compound  symmetry  case  functional  remark  result
Y₂GeS  R-3m, #166  -  HSE06  -  computed band gap 0.00 eV
HfRhAu₂  P4/mmm, #123  -  RPA@r2SCAN  -  formation energy -0.44 eV per atom
Hf₂TiN  Immm, #71  -  r2SCAN  -  formation energy -1.03 eV per atom
Mg5ZnO6  P-3m1  at 10 GPa  PBEsol  -  computed band gap 3.82 eV
CsIrTe₂  P6₃/mmc, #194  -  LDA  -  hole mass (harmonic mean over directions) 0.954 m_e
NbPtCu₄  F-43m, #216  biaxial ε_∥ = -1.6%, (110) plane  HSE06  -  density of states within about 0.2 eV of the Fermi level 0.425 states/eV per atom; energy relative to the unstrained cell 7.102 meV/atom; mean in-plane stress, positive in tension -5.623 GPa
Ag₄Pd₂GaAl  P-6m2, #187  -  SevenNet-l3i5 (machine-learned potential)  -  formation energy -0.26 eV per atom
C₂BiO₃  C2/m, #12  biaxial ε_∥ = -0.8%, (100) plane  GW (G₀W₀@r2SCAN)  -  computed smallest direct gap 4.398 eV
Hf₃VCN₃  Pmmm, #47  at the lattice parameters of Hf₃TiCN₃  PBEsol  -  spin polarisation near the Fermi level 29.30 %
NaZnSeH  R-3m  +0.75% biaxial strain in the (11-20) plane  PET-OMAD-S (machine-learned potential)  -  energy relative to the unstrained cell 0.392 meV/atom; mean in-plane stress, positive in tension 0.455 GPa
TiRh₃  Pm-3m, #221  ε_[111] = -1.5%, uniaxial  HSE06  -  density of states within about 0.2 eV of the Fermi level 0.590 states/eV per atom; mean Fermi velocity 5.651 10⁵ m/s; energy relative to the unstrained cell 4.508 meV/atom; uniaxial stress, positive in tension -7.122 GPa
Y₃Au₂In  P4/mmm, #123  biaxial ε_∥ = +1%, (100) plane  PET-OMat-S (machine-learned potential)  -  energy relative to the unstrained cell 1.508 meV/atom; mean in-plane stress, positive in tension 0.969 GPa
Al₂WO₆  P-31m, #162  -  LAK  -  volume 9.4 Å³ per atom
MgAgInTe₃  Cm, #8  -  PBEsol  -  bulk modulus 41 GPa
Cd5HgS4Se2  P-3m1  -  PET-OMAD-S (machine-learned potential)  -  lowest optical phonon at the zone centre (negative if imaginary) -68.94 cm⁻¹
Ga₃As₂Sb  P3m1, #156  at the lattice parameters of In₃As₂Sb  r2SCAN  -  mean distance to the nearest neighbour 2.655 Å; mean distance from the Ga site to its 4 nearest neighbours 2.713 Å
CaCu2Al  R-3m  -  r2SCAN+D3(BJ)  doubtful: it includes the strain energy of another functional's geometry  formation energy -0.24 eV per atom
rutile tin dioxide  P4₂/mnm, #136  biaxial ε_∥ = +2%, (100) plane  TM  -  energy relative to the unstrained cell 7.266 meV/atom; mean in-plane stress, positive in tension 5.062 GPa
GaAl₂N₃  Immm, #71  (010)-plane biaxial strain: +1.5%, cell clamped out of plane  PBEsol  -  energy relative to the unstrained cell 6.277 meV/atom; mean in-plane stress, positive in tension 7.946 GPa
Pt₄Pd₆LiZn  I4/mmm, #139  -  MACE-MPA-0 (machine-learned potential)  -  elastic constant C44 82.30 GPa; Poisson's ratio (Hill average) 0.340; longitudinal speed of sound in a polycrystal 4.192 km/s; transverse speed of sound in a polycrystal 2.064 km/s; elastic Debye temperature 280.2 K
Co₂Si₂Ge  P-3m1, #164  -  HSE12  -  computed band gap 0.00 eV
Ba₂HgAuAs₂  P-6m2, #187  -  HSE06  -  volume 29.0 Å³ per atom
KLi₄NBr₂  R-3m, #166  -  r2SCAN+D4  doubtful: it includes the strain energy of another functional's geometry  formation energy -1.18 eV per atom
ZrAlC2  P4/mmm  -  r2SCAN-L  -  formation energy -0.10 eV per atom